First-principles data

| crystal | space group | method | remark | mixing energy relative to MoO2 and WO2 in the Fm-3m structure [meV per atom] |
|---|---|---|---|---|
| MoW3O8 | Pm-3m, No. 221 | SevenNet-l3i5 (machine-learned potential) | doubtful: the cell and its end members may not have kept one structure | -20.71 |